{"formula": "AgCuI2", "sg": "I-42d", "xc": "r2SCAN+rVV10", "volume per atom [Å³ per atom]": 30.4}
{"formula": "monoclinic VHg2O4", "sg": "P2_1/c", "xc": "r2SCAN+U", "volume per atom [Å³ per atom]": 15.6}